a-GaZnO (Ga:Zn = 5:1), O atom (bonded to 3 Ga; 3.36 Å from the defect) at an O vacancy holding two H (charge 0; as two H on metals; the missing O was bonded to 3 Ga; nearest metals Ga at 1.7 Å, Ga at 1.9 Å, Ga at 2.3 Å, Ga at 3.3 Å and Ga at 3.4 Å); r2SCAN (remark: such values missed their lab check; a learned potential made the glass); quadrupole coupling C_Q of ¹⁷O: 5.65 MHz; field-gradient asymmetry η: 0.15
a-InGaO (In:Ga = 1:2), O atom (bonded to 2 In and 1 Ga; 3.01 Å from the defect) at an O vacancy (charge +2; the missing O was bonded to 2 In and 1 Ga; nearest metals In at 2.2 Å, In at 2.3 Å, Ga at 2.8 Å, Ga at 3.3 Å and Ga at 3.5 Å); HSE06 on r2SCAN geometries (remark: such values missed their lab check; a learned potential made the glass; includes a lasting rearrangement of the glass); quadrupole coupling C_Q of ¹⁷O: 4.22 MHz
a-GaZnO (Ga:Zn = 1:1), O atom (bonded to 2 Ga and 1 Zn; 3.10 Å from the defect) (the lower in coupling of 2 such) at an O vacancy (charge 0; the missing O was bonded to 1 Ga and 3 Zn; nearest metals Zn at 1.4 Å, Zn at 1.8 Å, Zn at 2.1 Å, Ga at 2.2 Å and Ga at 3.5 Å); r2SCAN (remark: such values missed their lab check; a learned potential made the glass; the sign means little, as η is near 1); quadrupole coupling C_Q of ¹⁷O: 5.29 MHz; field-gradient asymmetry η: 0.90
a-InGaO (In:Ga = 1:5), O atom (bonded to 3 Ga; 3.70 Å from the defect) at an O vacancy with one H 2.9 Å away (charge -1; as H on metal; the missing O was bonded to 4 Ga; the metals nearest to the vacant site are Ga at 1.4 Å, Ga at 1.5 Å, Ga at 2.4 Å, Ga at 3.5 Å and Ga at 3.8 Å); HSE06 on r2SCAN geometries (remark: such values missed their lab check; a learned potential made the glass; metals trap two of the electrons, and in HSE06 such forms are almost never as stable as charge +1); quadrupole coupling C_Q of ¹⁷O: 5.40 MHz